Relaxed structures from a DFT study of the reaction GeH3* + H* → GeH2* + H2(g) (elimination from an adsorbed fragment; the group's H leaves with the other site's H) at two bonded surface atoms (Ge-GeH3 and Ge-H) on otherwise H-covered Ge(110)

They can include metastable forms and reference structures, such as a clean host or a free molecule. Learned potentials proposed many of the starting structures, and made any amorphous part.

A slab (Ge61H26), relaxed in r2SCAN+rVV10 with the first 24 atoms held:
87
Lattice="12.0007 0 0 0 11.3144 0 0 0 27.5" pbc="T T F"
H 0 0.889 6
H 4 0.889 6
H 8.001 0.889 6
H 2 3.354 6
H 6 3.354 6
H 10.001 3.354 6
H 0 6.546 6
H 4 6.546 6
H 8.001 6.546 6
H 2 9.011 6
H 6 9.011 6
H 10.001 9.011 6
Ge 0 0 7.257
Ge 4 0 7.257
Ge 8.001 0 7.257
Ge 2 4.243 7.257
Ge 6 4.243 7.257
Ge 10.001 4.243 7.257
Ge 0 5.657 7.257
Ge 4 5.657 7.257
Ge 8.001 5.657 7.257
Ge 2 9.9 7.257
Ge 6 9.9 7.257
Ge 10.001 9.9 7.257
Ge 0 1.416 9.235
Ge 4 1.414 9.238
Ge 7.999 1.416 9.235
Ge 2.002 2.829 9.236
Ge 5.998 2.829 9.236
Ge 10 2.828 9.235
Ge 0.002 7.073 9.235
Ge 4 7.071 9.243
Ge 7.998 7.073 9.235
Ge 2.001 8.484 9.235
Ge 5.999 8.484 9.235
Ge 10 8.482 9.234
Ge 2.003 4.242 11.229
Ge 5.997 4.242 11.229
Ge 10 4.25 11.221
Ge 0.002 5.659 11.227
Ge 4 5.663 11.247
Ge 7.997 5.659 11.227
Ge 1.999 9.897 11.227
Ge 6 9.897 11.227
Ge 10 9.895 11.225
Ge 4 11.311 11.229
Ge 8.002 11.312 11.223
Ge 11.998 11.312 11.223
Ge 4 1.399 13.229
Ge 8.008 1.421 13.206
Ge 11.993 1.422 13.206
Ge 2.001 2.817 13.213
Ge 5.999 2.817 13.213
Ge 10 2.841 13.212
Ge 8 7.07 13.223
Ge 11.999 7.07 13.223
Ge 1.994 8.489 13.225
Ge 6.005 8.49 13.225
Ge 10 8.485 13.222
Ge 4 7.083 13.251
Ge 8.01 0.005 15.18
Ge 11.99 0.006 15.18
Ge 2.007 4.248 15.179
Ge 5.992 4.248 15.178
Ge 10 4.259 15.192
Ge 0.007 5.636 15.192
Ge 4 5.649 15.231
Ge 7.993 5.636 15.192
Ge 1.976 9.927 15.19
Ge 6.023 9.927 15.19
Ge 10 9.924 15.188
Ge 3.999 11.283 15.21
H 8.012 0.902 16.433
H 11.988 0.903 16.433
H 2.007 3.362 16.44
H 5.994 3.362 16.44
H 10 3.355 16.44
H 0.014 6.532 16.446
H 7.986 6.533 16.445
H 1.911 9.032 16.44
H 6.087 9.033 16.441
H 10 9.037 16.447
H 4 0.872 16.458
Ge 4.003 6.711 17.421
H 3.995 8.233 17.395
H 2.768 6.23 18.183
H 5.251 6.245 18.172

A slab (Ge61H24), relaxed in r2SCAN+rVV10 with the first 24 atoms held:
85
Lattice="12.0007 0 0 0 11.3144 0 0 0 27.5" pbc="T T F"
H 0 0.889 6
H 4 0.889 6
H 8.001 0.889 6
H 2 3.354 6
H 6 3.354 6
H 10.001 3.354 6
H 0 6.546 6
H 4 6.546 6
H 8.001 6.546 6
H 2 9.011 6
H 6 9.011 6
H 10.001 9.011 6
Ge 0 0 7.257
Ge 4 0 7.257
Ge 8.001 0 7.257
Ge 2 4.243 7.257
Ge 6 4.243 7.257
Ge 10.001 4.243 7.257
Ge 0 5.657 7.257
Ge 4 5.657 7.257
Ge 8.001 5.657 7.257
Ge 2 9.9 7.257
Ge 6 9.9 7.257
Ge 10.001 9.9 7.257
Ge 0.004 1.417 9.235
Ge 3.993 1.424 9.23
Ge 8.004 1.421 9.236
Ge 1.995 2.835 9.248
Ge 6 2.826 9.237
Ge 10.005 2.829 9.238
Ge 3.996 7.069 9.235
Ge 8.006 7.075 9.236
Ge 11.997 7.062 9.245
Ge 1.996 8.484 9.236
Ge 5.998 8.477 9.225
Ge 10.008 8.493 9.243
Ge 0.016 0.035 11.248
Ge 3.981 0.026 11.234
Ge 8.014 0.004 11.234
Ge 6.001 4.235 11.23
Ge 9.996 4.225 11.241
Ge 0.003 5.648 11.242
Ge 3.984 5.635 11.211
Ge 8.004 5.648 11.217
Ge 1.995 9.907 11.222
Ge 5.993 9.942 11.182
Ge 10.023 9.913 11.238
Ge 1.994 4.216 11.269
Ge 5.993 8.432 13.112
Ge 7.984 1.399 13.242
Ge 0.046 1.478 13.235
Ge 3.956 1.473 13.21
Ge 5.996 2.828 13.238
Ge 3.983 7.049 13.194
Ge 8.024 7.067 13.202
Ge 1.99 8.473 13.196
Ge 10.025 8.471 13.21
Ge 10.005 2.825 13.258
Ge 0.011 7.03 13.254
Ge 2.007 2.982 13.4
Ge 5.92 9.944 14.989
Ge 3.928 0 15.173
Ge 11.974 0.018 15.178
Ge 6.007 4.301 15.176
Ge 10.062 4.293 15.202
Ge 0.13 5.603 15.236
Ge 8.037 5.642 15.173
Ge 3.97 5.662 15.213
Ge 1.944 9.912 15.162
Ge 10.018 9.884 15.193
Ge 7.991 11.226 15.235
Ge 2.044 4.074 15.688
H 5.479 8.529 16.193
H 6.008 3.412 16.438
H 9.987 3.383 16.446
H 8.028 6.57 16.406
H 11.935 6.584 16.418
H 1.941 9.04 16.429
H 4.037 0.835 16.46
H 7.906 0.783 16.502
H 11.992 0.865 16.463
H 10.051 9.006 16.456
Ge 4.679 7.268 16.923
H 3.638 8.02 17.756
H 5.776 6.77 17.871

A slab (Ge61H24), relaxed in r2SCAN+rVV10 with the first 24 atoms held:
85
Lattice="12.0007 0 0 0 11.3144 0 0 0 27.5" pbc="T T F"
H 0 0.889 6
H 4 0.889 6
H 8.001 0.889 6
H 2 3.354 6
H 6 3.354 6
H 10.001 3.354 6
H 0 6.546 6
H 4 6.546 6
H 8.001 6.546 6
H 2 9.011 6
H 6 9.011 6
H 10.001 9.011 6
Ge 0 0 7.257
Ge 4 0 7.257
Ge 8.001 0 7.257
Ge 2 4.243 7.257
Ge 6 4.243 7.257
Ge 10.001 4.243 7.257
Ge 0 5.657 7.257
Ge 4 5.657 7.257
Ge 8.001 5.657 7.257
Ge 2 9.9 7.257
Ge 6 9.9 7.257
Ge 10.001 9.9 7.257
Ge 0.002 1.423 9.234
Ge 3.997 1.42 9.234
Ge 8 1.429 9.227
Ge 5.994 2.834 9.233
Ge 10.002 2.832 9.234
Ge 0.006 7.066 9.233
Ge 7.998 7.068 9.234
Ge 2.003 8.48 9.234
Ge 5.998 8.477 9.234
Ge 10 8.471 9.227
Ge 2.002 2.841 9.257
Ge 3.997 7.059 9.257
Ge 8.01 0.008 11.205
Ge 5.997 4.244 11.227
Ge 10.001 4.242 11.228
Ge 0.002 5.655 11.227
Ge 7.999 5.658 11.227
Ge 1.997 9.906 11.215
Ge 6.013 9.914 11.207
Ge 9.99 9.892 11.205
Ge 4.002 11.308 11.215
Ge 11.986 11.3 11.207
Ge 2 4.232 11.287
Ge 3.999 5.668 11.287
Ge 4.024 1.38 13.221
Ge 8.013 1.4 13.208
Ge 11.966 1.363 13.216
Ge 1.985 2.721 13.242
Ge 6.016 2.803 13.193
Ge 10.002 2.825 13.219
Ge 7.997 7.074 13.219
Ge 11.983 7.097 13.192
Ge 4.013 7.179 13.242
Ge 1.975 8.519 13.221
Ge 6.033 8.536 13.217
Ge 9.987 8.499 13.207
Ge 2 4.245 15.129
Ge 5.98 4.244 15.136
Ge 0.019 5.655 15.135
Ge 4.001 5.658 15.131
Ge 10.014 4.272 15.18
Ge 7.987 5.627 15.179
Ge 1.993 9.923 15.208
Ge 6.018 9.927 15.212
Ge 9.989 9.9 15.2
Ge 4.007 11.29 15.207
Ge 8.012 11.312 15.2
Ge 11.982 11.287 15.212
H 3.999 0.899 16.441
H 8.031 0.915 16.438
H 11.972 0.902 16.44
H 5.959 3.361 16.399
H 10.034 3.386 16.44
H 0.04 6.538 16.398
H 7.967 6.513 16.44
H 2 8.999 16.441
H 6.029 8.998 16.441
H 9.971 8.983 16.438
Ge 2.996 4.951 17.245
H 3.946 4.109 18.095
H 2.048 5.799 18.092
